DFT results

compound, system, functional, remark, result
"dimerized Si(100)-(2×1), θ(H) = 1 ML, one H on every dimer atom", "reaction Si-H* + Fe(iPr-amd)2 → Si-Fe(iPr-amd)* + HiPr-amd (ligand exchange on a hydrogen-ended surface; iPr-amd = N,N'-diisopropylacetamidinato), 1.18 nm² cell", transition-state theory on HSE06-D3(BJ)//r²SCAN+rVV10, not checked against measurements; crowded by its periodic images; the products lie above the transition state, log10 of the rate coefficient in s⁻¹ for crossing the barrier out of the adsorbed state at 100 °C 3.4; log10 of the rate coefficient in s⁻¹ for crossing the barrier out of the adsorbed state at 200 °C 5.4; log10 of the rate coefficient in s⁻¹ for crossing the barrier out of the adsorbed state at 300 °C 6.6; log10 of the rate coefficient in s⁻¹ for crossing the barrier out of the adsorbed state at 400 °C 7.5
otherwise adsorbate-free GaN(10-10) surface, "reaction H* + H* → H2(g) (recombinative desorption) at two bonded surface atoms (Sc-H and N-H), 1.32 nm² cell", transition-state theory on HSE06-D3(BJ)//r²SCAN+rVV10, r2SCAN+rVV10 missed its lab check on barriers, lg(k/s⁻¹) at 700 °C 8.1; lg(k/s⁻¹) at 900 °C 8.9; lg(k/s⁻¹) at 1100 °C 9.4
"Ge(111), with one F on each top Ge atom", "etch step (*Ge)3GeF + H2O(g) + H2O(g) → (*Ge)3Ge(OH) + HF(g) + H2O(g) (H2O replacing F, with a second H2O as the proton's relay), 1.25 nm² cell", transition-state theory on ωB97M-V//r²SCAN+rVV10, r2SCAN+rVV10 missed its lab check on barriers; the products lie above the transition state, "log10 of the unimolecular rate constant in s⁻¹ at 25 °C, adsorbed state to transition state 10.5; log10 of the unimolecular rate constant in s⁻¹ at 250 °C, adsorbed state to transition state 11.5; log10 of the unimolecular rate constant in s⁻¹ at 600 °C, adsorbed state to transition state 12.0"
"fluorinated (111) surface of cubic bixbyite In2O3, 3.4 F atoms/nm²", "ligand transfer F* + SiBr4 → Br* + SiFBr3, which hands Br to a top In atom (originally bonded to 3 O and 3 F), 1.78 nm² cell", transition-state theory on HSE06-D3(BJ)//r²SCAN+rVV10, r2SCAN+rVV10 missed its lab check on barriers; a higher saddle may lie on the way; a lower path may exist; the barrier may be largely the molecule's release from another site; the reagent may bind far more strongly at the surface's O, "log10 of the unimolecular rate constant in s⁻¹ at 150 °C, adsorbed state to transition state -0.9; log10 of the unimolecular rate constant in s⁻¹ at 250 °C, adsorbed state to transition state 1.8; log10 of the unimolecular rate constant in s⁻¹ at 350 °C, adsorbed state to transition state 3.6"
OH-terminated α-cristobalite SiO2(101) with 4.9 OH nm⁻² as single silanols, "reaction OH* + AcOH → OAc* + H2O (surface group's replacement), 1.63 nm² cell", transition-state theory on rev-vdW-DF2//r²SCAN+rVV10, not checked against measurements, common logarithm of the rate coefficient in s⁻¹ for reaction from the adsorbed state at T = 300 °C 1.4; common logarithm of the rate coefficient in s⁻¹ for reaction from the adsorbed state at T = 400 °C 3.0
"hydroxylated monoclinic HfO2(001), with 7.6 bridging OH per nm²", "reaction O-AlMeCl* + H2O → O-AlCl(OH)* + CH4 (co-reactant's ligand exchange; following O-H* + AlMe2Cl → O-AlMeCl* + CH4; the grafted Al is bonded to two O and one OH of the surface), 1.06 nm² cell", transition-state theory on RPBE//r²SCAN+rVV10, r2SCAN+rVV10 missed its lab check on barriers; the barrier may be largely the molecule's release from another site, common logarithm of the rate coefficient in s⁻¹ for reaction from the adsorbed state at T = 400 °C 5.9
β-Si3N4(0001) with 6.0 NH2 and 6.0 NH per nm², "reaction N-H* + Al(NMe2)3 → N-Al(NMe2)2* + HNMe2 (first ligand exchange), 1.50 nm² cell", transition-state theory on HSE06-D3(BJ)//r²SCAN+rVV10, r2SCAN+rVV10 missed its lab check on barriers; the products lie above the transition state, common logarithm of the rate coefficient in s⁻¹ for reaction from the adsorbed state at T = 100 °C 5.4; common logarithm of the rate coefficient in s⁻¹ for reaction from the adsorbed state at T = 200 °C 6.8; common logarithm of the rate coefficient in s⁻¹ for reaction from the adsorbed state at T = 300 °C 7.8; common logarithm of the rate coefficient in s⁻¹ for reaction from the adsorbed state at T = 400 °C 8.5
otherwise adsorbate-free β2(2×4) GaAs(001), "reaction AsH2C(CH3)3(g) + Cl* → AsHC(CH3)3* + HCl(g) (exchange with a surface group; the molecule's H atom bonds to the surface group's Cl atom, and the rest of the molecule stays on the surface) at a surface Ga atom at the trench's edge, a neighbouring As bears H, 2.55 nm² cell", transition-state theory on r²SCAN+rVV10, not checked against measurements; a higher saddle may lie on the way; a lower path may exist; the barrier may be largely the molecule's release from another site, log10 of the rate coefficient in s⁻¹ for crossing the barrier out of the adsorbed state at 400 °C -3.3; log10 of the rate coefficient in s⁻¹ for crossing the barrier out of the adsorbed state at 550 °C -0.4; log10 of the rate coefficient in s⁻¹ for crossing the barrier out of the adsorbed state at 700 °C 1.7
H:Si(001)-2×1, "reaction GeH3SiH3(g) + H* → GeH3* + SiH4(g) (exchange with a surface group; the molecule's Ge atom gives one of its own H atoms to the leaving group, and takes the surface's) at a surface Ge atom next to Si, 2.36 nm² cell", transition-state theory on rev-vdW-DF2//r²SCAN+rVV10, not checked against measurements, common logarithm of the rate coefficient in s⁻¹ for reaction from the adsorbed state at T = 800 °C 7.2; common logarithm of the rate coefficient in s⁻¹ for reaction from the adsorbed state at T = 1000 °C 8.2
otherwise adsorbate-free β2(2×4) InAs(001), "reaction C2H5* → H* + C2H4(g) (β-hydride elimination; the group's β H atom goes to a surface As atom that is bonded to its site) at a threefold atom at the trench's edge and the dimer atom that it bears (In-C2H5 and bare As), 2.96 nm² cell", transition-state theory on RPBE//r²SCAN+rVV10, not checked against measurements, common logarithm of the rate constant in s⁻¹ for going from the path's initial state over the barrier at 400 °C 4.0; common logarithm of the rate constant in s⁻¹ for going from the path's initial state over the barrier at 550 °C 5.6; common logarithm of the rate constant in s⁻¹ for going from the path's initial state over the barrier at 700 °C 6.8
pristine rutile TiO2(110), "ligand transfer O* + Hhfac → O-H* + hfac*, which hands hfac to a top Ti atom (originally bonded to 5 O), 1.15 nm² cell", transition-state theory on ωB97M-V//r²SCAN+rVV10, not checked against measurements; sensitive to the slab's thickness, "log10 of the unimolecular rate constant in s⁻¹ at 150 °C, adsorbed state to transition state 9.7; log10 of the unimolecular rate constant in s⁻¹ at 250 °C, adsorbed state to transition state 10.3; log10 of the unimolecular rate constant in s⁻¹ at 350 °C, adsorbed state to transition state 10.8"
unpassivated Ta(110) surface, "reaction OH* → O* + H* (ligand's decomposition on a metal; following H2O → OH* + H), 1.23 nm² cell", transition-state theory on RPBE//r²SCAN+rVV10, not checked against measurements, lg(k/s⁻¹) at 100 °C 6.3; lg(k/s⁻¹) at 200 °C 7.8; lg(k/s⁻¹) at 300 °C 8.7; lg(k/s⁻¹) at 400 °C 9.4
otherwise H-covered InN(0001)-(2×2) N-adatom surface, "reaction CH3* + H* → CH4(g) (recombinative desorption) at an adatom and the nearest rest atom (N-CH3 and In-H), 1.30 nm² cell", transition-state theory on rev-vdW-DF2//r²SCAN+rVV10, r2SCAN+rVV10 missed its lab check on barriers; a lower path may exist, lg(k/s⁻¹) at 400 °C -13.7; lg(k/s⁻¹) at 550 °C -8.7; lg(k/s⁻¹) at 700 °C -5.2
hydroxylated α-phase Al2O3(0001) at 15.3 bridging OH per nm², "reaction O-AlMe(OiPr)* + N2O → O-Al(OMe)(OiPr)* + N2 (oxidant's insertion; following O-H* + AlMe2(OiPr) → O-AlMe(OiPr)* + CH4; the grafted Al is bonded to one O and one OH of the surface), 1.37 nm² cell", transition-state theory on r²SCAN+rVV10, not checked against measurements, common logarithm of the rate coefficient in s⁻¹ for reaction from the adsorbed state at T = 300 °C -0.6; common logarithm of the rate coefficient in s⁻¹ for reaction from the adsorbed state at T = 400 °C 1.2
"fluorinated wz-ZnO(10-10), 11.9 F nm⁻²", "ligand transfer F* + ZrCl4 → Cl* + ZrFCl3, which hands Cl to a top Zn atom (originally bonded to 4 F and 1 O), 1.34 nm² cell", transition-state theory on rev-vdW-DF2//r²SCAN+rVV10, "r2SCAN+rVV10 missed its lab check on barriers; a higher saddle may lie on the way; other bonds change too; the products lie above the transition state; the surface is metastable, as it has a lower form", "log10 of the unimolecular rate constant in s⁻¹ at 150 °C, adsorbed state to transition state 9.8; log10 of the unimolecular rate constant in s⁻¹ at 250 °C, adsorbed state to transition state 10.5; log10 of the unimolecular rate constant in s⁻¹ at 350 °C, adsorbed state to transition state 10.9"
TiN(100) clean surface, "reaction Zr(NMe2)4 → Zr(NMe2)3* + NMe2* (dissociative adsorption), 1.16 nm² cell", transition-state theory on rev-vdW-DF2//r²SCAN+rVV10, r2SCAN+rVV10 missed its lab check on barriers; crowded by its periodic images; its electronic state is in doubt, log10 of the rate coefficient in s⁻¹ for crossing the barrier out of the adsorbed state at 100 °C -1.8; log10 of the rate coefficient in s⁻¹ for crossing the barrier out of the adsorbed state at 200 °C 1.3; log10 of the rate coefficient in s⁻¹ for crossing the barrier out of the adsorbed state at 300 °C 3.3; log10 of the rate coefficient in s⁻¹ for crossing the barrier out of the adsorbed state at 400 °C 4.7